compound & case & theory & remark & result \\
\hline
F-43m GaP containing 3.9×10²⁰ cm⁻³ of C_Ga defects (1.56% of Ga sites) & periodic neutral impurities, r2SCAN lattice of the undoped host, spin-orbit coupling neglected & TASK on r2SCAN geometries & not checked against measurements & calculated mean energy of the minority-spin in-gap impurity band above the valence band maximum 1.70 eV; calculated minority-spin in-gap impurity band minimum (energy above the VBM) 1.35 eV; calculated energy above E$_v$ of the top of the minority-spin impurity band in the band gap 1.80 eV; in-gap impurity band (IB) occupancy for minority spin 36 %; C character of the minority-spin in-gap impurity band 20 %; fraction of the minority-spin in-gap impurity band localized on the nearest neighbors of C 35 % \\
MgZnO$_2$ (Pmc2₁) with 12.5% Mo substitution for Zn (2.6×10²¹ cm⁻³) & chemically ordered alloy, neutral supercell dopants, host r2SCAN lattice constants, m site symmetry, SOC neglected & TASK on r2SCAN geometries & not checked against measurements; the host is distorted throughout the cell; another form is close in energy, and other methods may prefer it; the valence band edge is ill-defined & calculated mean energy of the minority-spin in-gap impurity band above the valence band maximum 1.87 eV; calculated minority-spin in-gap impurity band minimum (energy above the VBM) 1.46 eV; calculated energy above E$_v$ of the top of the minority-spin impurity band in the band gap 2.04 eV; in-gap impurity band (IB) occupancy for minority spin 100 %; Mo character of the minority-spin in-gap impurity band 3 %; fraction of the minority-spin in-gap impurity band localized on the nearest neighbors of Mo 2 % \\
heavily germanium-doped AlN (P63mc, 6.25% of the aluminum replaced, 3.0×10²¹ dopant atoms/cm³) & periodic neutral impurities, r2SCAN lattice of the undoped host, spin-orbit coupling neglected & TASK on r2SCAN geometries & not checked against measurements; its carriers are neither clearly free nor bound & calculated mean energy of the minority-spin in-gap impurity band above the valence band maximum 5.62 eV; calculated minority-spin in-gap impurity band minimum (energy above the VBM) 4.57 eV; calculated energy above E$_v$ of the top of the minority-spin impurity band in the band gap 6.23 eV; in-gap impurity band (IB) occupancy for minority spin 20 %; Ge character of the minority-spin in-gap impurity band 38 %; fraction of the minority-spin in-gap impurity band localized on the nearest neighbors of Ge 49 % \\
4H-SiC (P63mc) with Al on 0.781% of the C sites (3.8×10²⁰ cm⁻³) & periodic array of neutral dopants, site beside 4 Si (quasi-cubic), at the undoped r2SCAN lattice, site symmetry 3m, no spin-orbit coupling & LAK on r2SCAN geometries & not checked against measurements; another form is close in energy, and other methods may prefer it & calculated mean energy of the minority-spin in-gap impurity band above the valence band maximum 1.27 eV; calculated minority-spin in-gap impurity band minimum (energy above the VBM) 1.04 eV; calculated energy above E$_v$ of the top of the minority-spin impurity band in the band gap 1.57 eV; in-gap impurity band (IB) occupancy for minority spin 67 %; Al character of the minority-spin in-gap impurity band 21 %; fraction of the minority-spin in-gap impurity band localized on the nearest neighbors of Al 32 % \\
oxygen-doped GaAlAs$_2$ (P-4m2) with [O_As] = 1.4×10²¹ cm⁻³ (6.25% of that sublattice) & ordered alloy, periodic array of neutral dopants, at the undoped r2SCAN lattice, site symmetry mm2, no spin-orbit coupling & LAK on r2SCAN geometries & not checked against measurements; another form is close in energy, and other methods may prefer it & calculated mean energy of the minority-spin in-gap impurity band above the valence band maximum 1.74 eV; calculated minority-spin in-gap impurity band minimum (energy above the VBM) 1.29 eV; calculated energy above E$_v$ of the top of the minority-spin impurity band in the band gap 1.89 eV; in-gap impurity band (IB) occupancy for minority spin 0.0 %; O character of the minority-spin in-gap impurity band 7 %; fraction of the minority-spin in-gap impurity band localized on the nearest neighbors of O 43 % \\
Be-substituted 4H-SiC (P63mc, dopant concentration 7.6×10²⁰ cm⁻³, 1.56% of Si positions) & r2SCAN cell dimensions of the dopant-free crystal, periodic neutral dopants, h site 4-fold coordinated by C, local point group 3m, spin-orbit effects excluded & LAK on r2SCAN geometries & not checked against measurements; another form is close in energy, and other methods may prefer it; its carriers are neither clearly free nor bound; the valence band edge is ill-defined & calculated mean energy of the minority-spin in-gap impurity band above the valence band maximum 0.26 eV; calculated minority-spin in-gap impurity band minimum (energy above the VBM) 0.18 eV; calculated energy above E$_v$ of the top of the minority-spin impurity band in the band gap 0.36 eV; in-gap impurity band (IB) occupancy for minority spin 0.0 %; Be character of the minority-spin in-gap impurity band 7 %; fraction of the minority-spin in-gap impurity band localized on the nearest neighbors of Be 35 % \\
AlSb (F-43m) with O on 6.25% of the Sb sites (1.1×10²¹ cm⁻³) & periodic array of neutral dopants, at the undoped r2SCAN+rVV10 lattice, site symmetry 3m, no spin-orbit coupling & LAK on r2SCAN geometries & not checked against measurements & calculated mean energy of the minority-spin in-gap impurity band above the valence band maximum 1.19 eV; calculated minority-spin in-gap impurity band minimum (energy above the VBM) 0.68 eV; calculated energy above E$_v$ of the top of the minority-spin impurity band in the band gap 1.37 eV; in-gap impurity band (IB) occupancy for minority spin 0.0 %; O character of the minority-spin in-gap impurity band 8 %; fraction of the minority-spin in-gap impurity band localized on the nearest neighbors of O 26 % \\